First-principles data

crystal	symmetry	theory	remark	energy of mixing from NiPtAl4 and NiPtSi4 in the P4/mmm structure [meV/atom]
AlNi2Pt2Si7	Fmm2	PBEsol	doubtful	-50.72